amorphous InGaZnO4 with a low mass density of 4.75 g cm⁻³, Ga atom (with a share of the trapped electrons; neighbours O at 1.84, 1.93 and 1.95 Å; nearest metal Zn at 2.40 Å; 3.74 Å from the defect) at an O vacancy holding one H (charge -1; as H on metal; the missing O was bonded to 1 Ga and 3 Zn; nearest metals Ga at 1.7 Å, Zn at 1.8 Å, Zn at 2.1 Å, Ga at 3.7 Å and In at 3.7 Å)
functional: LAK on r2SCAN geometries
remark: such values missed their lab check; a learned potential made the glass; it may ionize in a larger cell; metals trap two of the electrons, and in HSE06 such forms are almost never as stable as charge +1
quadrupole coupling C_Q of ⁷¹Ga: 29.6 MHz
field-gradient asymmetry η: 0.75